{"compound": "Cu at the coincidence interface of Ru(0001) with Ti(0001)", "system": "one solute atom per 1.01 nm², matched at 16:13 surface cells, rotated by 13.9°, Ti strained by 2.2% and 2.2%", "method": "GGA-PBEsol", "remark": "the same calculation in r2SCAN missed its lab check; an idealized interface, with no sites tried inside the Ti; the conductor would break within itself first", "Rice-Wang change in the work of separation per solute atom (negative if embrittling) (solute on the Ru fracture surface) [eV]": -0.30}
{"compound": "(001)-oriented polar orthorhombic Hf0.5Zr0.5O2 (space group Pca2_1) between short-circuited (0001)-oriented rhenium electrodes", "system": "8 cation planes thick, ordered alloy, hcp Re strained to fit the film, abrupt single-domain model, polarization counted from cubic fluorite, planes counted from the interface that the polarization points away from", "method": "r2SCAN+rVV10", "remark": "not checked against measurements; the electrode is strained by up to 5.5%", "density of states at the Fermi level in cation plane 7 [per eV per cation]": 0.0054, "density of states at the Fermi level in cation plane 8 [per eV per cation]": 0.14}